Al4PAs3 in Cm, monoclinic; DFT (PBE); calculated electronic band gap 1.46 eV
InGaAl2Sb4 in P-4m2, tetragonal; RPBE; calculated electronic band gap 0.20 eV
Pb4SSe3 in I4/mmm, tetragonal; DFT (PBE); calculated electronic band gap 0.20 eV
WMoO6, 2D slab, -0.75% in-plane biaxial strain; HSE03; calculated electronic band gap 1.98 eV
Al6WO12 in R-3, rhombohedral; MS2; calculated electronic band gap 3.31 eV
stannous fluoride in Fm-3m, cubic; DFT (PBE); calculated electronic band gap 3.32 eV
In3AlO6 in Cm; HSE06@PBE; calculated electronic band gap 2.38 eV
Mg2STe in P3m1, trigonal, (0001) biaxial strain, ε = -1%; HSEsol; calculated electronic band gap 2.27 eV
BaCd2PAs in P4mm, tetragonal; DFT (r2SCAN); calculated electronic band gap 0.67 eV
α-AlF3 in R-3c, at 8 GPa; PBE0@PBE; calculated electronic band gap 11.56 eV; vs measured: AlF3 (R-3c) at ambient pressure: band gap 11.0 eV (approximate value)
GaAlPSb in Pmm2, orthorhombic; GW (G0W0 from PBEsol) (remark: doubtful: the step to a band edge, which was taken from another method's bands, may not hold here); calculated electronic band gap 0.86 eV
Si3Ge2C3 in Cmm2, +1.5% biaxial strain in the (001) plane; hybrid DFT (HSE06); calculated electronic band gap 0.49 eV
GeSnS3Se in P3m1, trigonal, (0001) biaxial strain, ε = -4.5%; hybrid DFT (HSE06) (remark: doubtful: the step to a band edge, which was taken from another method's bands, may not hold here); calculated electronic band gap 0.00 eV
InSc2N3 in P-3m1, trigonal; hybrid DFT (HSE06); calculated electronic band gap 2.16 eV
Zr2TiPtSi4 in Pm, monoclinic, (001) biaxial strain, ε = -3%; DFT (r2SCAN); calculated electronic band gap 0.00 eV
Sn2SeTe3 in P-6m2, hexagonal; rev-vdW-DF2; calculated electronic band gap 0.00 eV
Ba2TiSnO6 in P4/mmm; DFT (PBE); calculated electronic band gap 1.65 eV
Cd2SSe in P-4m2, tetragonal, (001) biaxial strain, ε = -2.4%; HSE06@PBE; calculated electronic band gap 1.48 eV
Al2B2N3P in P3m1, on the lattice of Ga2B2N3P; DFT (PBE); calculated electronic band gap 0.90 eV
HfMoN2 in P-6m2, hexagonal, (0001) biaxial strain, ε = -1.5%; DFT (PBEsol); calculated electronic band gap 0.00 eV
Ni2Cu3 in C2/m, monoclinic, (001) biaxial strain, ε = -2.4%; DFT (r2SCAN); calculated electronic band gap 0.00 eV
As3SbSeTe5 in Cm; HSE06@PBE; calculated electronic band gap 0.57 eV
TlTaSe4 in P-6m2, hexagonal; rev-vdW-DF2; calculated electronic band gap 0.00 eV
BiFeSe3 in R3m, rhombohedral; LAK; calculated electronic band gap 0.00 eV
Au5PdSn2 in Pmm2, orthorhombic; AM05; calculated electronic band gap 0.00 eV
Hf2PtNiSi4 in Pm; DFT-LDA; calculated electronic band gap 0.00 eV
ScB3Sb4 in Imm2, orthorhombic, under 3 GPa pressure; hybrid DFT (HSE06); calculated electronic band gap 0.00 eV
Sn2GeSi3N8 in Pm, monoclinic; HSE06@PBE; calculated electronic band gap 3.18 eV
KLaSn2O6 in Fm-3m; PBEsol+U; calculated electronic band gap 0.71 eV
Ge3HfO8 in P2/m, monoclinic; hybrid DFT (HSE06); calculated electronic band gap 3.40 eV
2H-silicon carbide, (0001) biaxial strain, ε = +2%; HSE06@PBE; calculated electronic band gap 3.34 eV; vs measured: unstrained SiC (2H, P63mc): band gap 3.2 eV
TaMoS2Te2 in P3m1, +1.6% biaxial strain in the (0001) plane; PBE+D3(BJ); calculated electronic band gap 0.00 eV